DFT results

Formula  Symmetry  System  Functional  Mean nearest-neighbour (NN) spacing [Å]  Minimum first-shell distance around K [Å]  Longest K bond length in the first coordination shell [Å]
KNa2Au3P2  R-3m  +3% shear strain between [1-100] and [0001]  HSE06  2.667  3.523  3.753